We ran hybrid DFT (HSE06) on Tl$_2$ZnF$_4$ (I4/mmm) (under biaxial strain of -1% in the (001) plane) and found that its theoretical minimum direct band gap is 4.854 eV, its median of the energy distribution of optical transitions is 8.749 eV, its strain energy is 1.036 meV per atom and its mean in-plane stress (negative in compression) is -0.763 GPa.